crystal & symmetry & method & atomic volume [Å³/atom] \\
\hline
hexagonal NaAu$_{5}$In$_{6}$ & #191 & DFT (r2SCAN) & 23 \\